Calculations on neutral Vac_O (site 1 of 2) in tetragonal Sr2Ti2O5 (P4/mmm) (36 atoms per supercell, pure elements as reference) with PBEsol (remark: doubtful: the cell isn't fully relaxed) yield an E_form of 5.3 eV.

Calculations on neutral Vac_Co in tetragonal CrRu2Co (P4/mmm) (32-atom supercell) with r²SCAN (remark: doubtful) yield an electronic density of states near the Fermi level (within about 0.4 eV) of 1.033 states/eV per atom, a near-E_F spin polarization of -13.27 %, a total magnetic moment per cell of 2.596 μB and a largest local spin magnetic moment μ_spin of 2.757 μB.

Calculations on a (11-20) film of Sr2BiI (about 10 Å thick (on the ordered crystal's own axes), with P for the outermost Bi) with HSE06 yield a calculated band gap of 1.6 eV.

With LDA, we obtain for a nanosheet of hexagonal nickel chloride (P6_3mc) (2-layer slab) a hole effective mass m_h* harmonically averaged over directions of 0.804 m₀ and a largest local spin magnetic moment μ_spin of 1.354 μB.

With PBEsol, we obtain for rhombohedral Ga4Bi3SbS8 (R-3m) a mean atomic volume of 22 Å³ per atom.

With HSE06, we obtain for the (110) surface of Y2CoAl (P4/mmm) (7.2 Å film) (remark: doubtful: it includes the strain energy of another functional's geometry) a γ_surf of 1.3 J m-2.

Calculations on monoclinic K4BiSb3S4Se4 (Cm) with PBEsol (remark: doubtful) yield a hole effective mass m_h* harmonically averaged over directions of 0.992 m₀.

With r²SCAN, we obtain for MnNiFe6Co6 (Amm2) a formation enthalpy of -0.1 eV/atom.

With PBEsol, we obtain for tetragonal ScHfN2(110) surface (P4/mmm) (film thickness 11.2 Å) an electronic density of states near the Fermi level (within about 0.2 eV) of 0.271 states/eV per atom.

With PBEsol, we obtain for tetragonal MgCo4Ge6(001) surface (I-42m) (film thickness 12.9 Å) a calculated band gap of 0.0 eV.

Calculations on neutral Sc_In in cubic ScIrCoIn (F-43m) (32 atoms per supercell, pure elements as reference) with PET-MAD-S 1.6 (machine-learned potential) yield an E_form of -0.9 eV.

With r²SCAN, we obtain for Si_Ga (site 4 of 4) in tetragonal Sc2TiGa9 (P4/mmm) (on 1 of 18 sublattice sites) a unit-cell edge length a of 4.026 Å, a lattice parameter c of 12.09 Å, an average distance from the dopant site to its 12 nearest neighbors of 2.824 Å and a change in average atomic volume of -0.226 %.

Calculations on orthorhombic Co4Ru2NiPdCu6 (Amm2) with PBEsol yield an electronic density of states near the Fermi level (within about 0.4 eV) of 0.959 states/eV per atom, a near-E_F spin polarization of -28.62 %, a largest local spin magnetic moment μ_spin of 1.691 μB and a mixing energy relative to Co2RuNiCu3 and Co2RuPdCu3 in the I4mm structure of -1.359 meV/atom.

Calculations on hexagonal Sc3Hf3MnTeSe (P-6) with HSEsol (remark: doubtful: it includes the strain energy of another functional's geometry) yield a mixing energy relative to Sc3Hf3MnTe2 and Sc3Hf3MnSe2 in the P-62m structure of -30.03 meV/atom.

With SOGGA, we obtain for Co_Pt (next to 4 Cu and 8 Pt) in tetragonal Pt6CuSb (P4/mmm) (on 1 of 24 sublattice sites) (remark: doubtful) a total magnetic moment per cell of 3.34 μB.

With PBEsol, we obtain for hexagonal TaW3N4 (P-6m2) a formation enthalpy of -0.5 eV/atom.

Calculations on a neutral Ga-on-Si antisite in RuCoGaSi (F-43m) (32-atom cell, from the pure elements) with r²SCAN yield an E_form of -0.1 eV.

With PBEsol, we obtain for Ni_Pd in cubic Ba4Pd3 (I-43d) (on 1 of 12 sublattice sites) an electronic density of states near the Fermi level (within about 0.4 eV) of 0.551 states/eV per atom.

Calculations on a nanosheet of monoclinic nickel phosphorus triselenide (C2/m) (2-layer slab) with HSE06 (remark: not the ground state) yield a calculated band gap of 1.6 eV. As measured, bulk NiPSe3 (C2/m) has an optical gap of 1.2 eV.

Calculations on cubic Cs2AgIrCl6(110) surface (Fm-3m) (film thickness 10.7 Å) with sX-LDA yield an electron affinity (EA) of 5.3 eV.

With HSE06, we obtain for neutral Ni_Ge in orthorhombic Ni5Ge2 (Cccm) (28-atom supercell) an electronic density of states near the Fermi level (within about 0.4 eV) of 0.473 states/eV per atom.

With HSE06, we obtain for trigonal Ag8Cu (P-31m) (remark: doubtful: it includes the strain energy of another functional's geometry) a formation enthalpy of 0.0 eV/atom.

With HISS, we obtain for neutral Vac_F in trigonal NbGaF6 (P312) (24-atom supercell) (remark: doubtful: differences from other cells or methods may come from unequal k-meshes, smearings or other settings) a largest local spin magnetic moment μ_spin of 0.538 μB.

Calculations on tetragonal FrK2NbO4(100) surface (I-42m) (film thickness 13.0 Å) with r²SCAN yield a γ_surf of 0.4 J m-2.